Simulation summary

We ran r2SCAN on L21 AlCu2Sc and found that its intermediate-to-maximum principal plasma frequency ratio is 1, its solar-weighted absorptance of a planar surface is 45 %, its daylight transmittance at a film thickness of 200 nm is 0.00 %, its −Re(ε)/Im(ε) at a wavelength of 555 nm is 0.38, its R(555 nm) is 51 % and its difference in reflectivity between polarization directions at a wavelength of 555 nm is 0 points.
When Hg2CoLa6 [Amm2] is calculated with r2SCAN, the intermediate-to-maximum principal plasma frequency ratio is 0.72, the solar-weighted absorptance of a planar surface is 32 %, the daylight transmittance at a film thickness of 200 nm is 0.00 %, the −Re(ε)/Im(ε) at a wavelength of 555 nm is 0.57, the R(555 nm) is 65 % and the difference in reflectivity between polarization directions at a wavelength of 555 nm is 4 points.
We ran r2SCAN on InPdLi2 [F-43m] and found that its intermediate-to-maximum principal plasma frequency ratio is 1, its solar-weighted absorptance of a planar surface is 17 %, its daylight transmittance at a film thickness of 10 nm is 59 %, its −Re(ε)/Im(ε) at a wavelength of 532 nm is 2.89, its R(532 nm) is 81 % and its difference in reflectivity between polarization directions at a wavelength of 532 nm is 0 points.
We ran r2SCAN on Ti2Nb2C3 [C2/m] and found that its intermediate-to-maximum principal plasma frequency ratio is 0.79, its solar-weighted absorptance of a planar surface is 46 %, its daylight transmittance at a film thickness of 10 nm is 26 %, its −Re(ε)/Im(ε) at a wavelength of 633 nm is 0.00, its R(633 nm) is 51 % and its difference in reflectivity between polarization directions at a wavelength of 633 nm is 8 points.
We ran r2SCAN on W4Nb [C2/m] and found that its intermediate-to-maximum principal plasma frequency ratio is 1, its solar-weighted absorptance of a planar surface is 36 %, its daylight transmittance at a film thickness of 10 nm is 20 %, its −Re(ε)/Im(ε) at a wavelength of 350 nm is 0.00, its R(350 nm) is 49 % and its difference in reflectivity between polarization directions at a wavelength of 350 nm is 0 points.
When Nb5Sb4 [I4/m] is calculated with r2SCAN, the intermediate-to-maximum principal plasma frequency ratio is 0.87, the solar-weighted absorptance of a planar surface is 47 %, the daylight transmittance at a film thickness of 10 nm is 25 %, the −Re(ε)/Im(ε) at a wavelength of 633 nm is 0.00, the R(633 nm) is 50 % and the difference in reflectivity between polarization directions at a wavelength of 633 nm is 3 points.
We ran r2SCAN on Zr5Bi [R32] and found that its intermediate-to-maximum principal plasma frequency ratio is 1, its solar-weighted absorptance of a planar surface is 40 %, its daylight transmittance at a film thickness of 10 nm is 17 %, its −Re(ε)/Im(ε) at a wavelength of 633 nm is 0.00, its R(633 nm) is 58 % and its difference in reflectivity between polarization directions at a wavelength of 633 nm is 4 points.
We ran r²SCAN+D4 on TiSeBr [P21/m] (remark: only rough, in a semimetal) and found that its intermediate-to-maximum principal plasma frequency ratio is 0.13.
We ran r2SCAN on Al2Co3Si [P-3m1] and found that its intermediate-to-maximum principal plasma frequency ratio is 1, its solar-weighted absorptance of a planar surface is 50 %, its daylight transmittance at a film thickness of 200 nm is 0.00 %, its −Re(ε)/Im(ε) at a wavelength of 555 nm is 0.00, its R(555 nm) is 39 % and its difference in reflectivity between polarization directions at a wavelength of 555 nm is 1 points.
We ran r2SCAN on Bi2Pd3S2 [I213] and found that its intermediate-to-maximum principal plasma frequency ratio is 1, its solar-weighted absorptance of a planar surface is 44 %, its daylight transmittance at a film thickness of 200 nm is 0.00 %, its −Re(ε)/Im(ε) at a wavelength of 555 nm is 0.00, its R(555 nm) is 50 % and its difference in reflectivity between polarization directions at a wavelength of 555 nm is 0 points.
When Au7Rb2Cs [Amm2] is calculated with r2SCAN, the intermediate-to-maximum principal plasma frequency ratio is 0.60, the solar-weighted absorptance of a planar surface is 57 %, the daylight transmittance at a film thickness of 10 nm is 43 %, the −Re(ε)/Im(ε) at a wavelength of 633 nm is 0.00, the R(633 nm) is 32 % and the difference in reflectivity between polarization directions at a wavelength of 633 nm is 25 points.
When shandite Sn2Co3S2 is calculated with r2SCAN (remark: only rough, in a semimetal), the intermediate-to-maximum principal plasma frequency ratio is 1.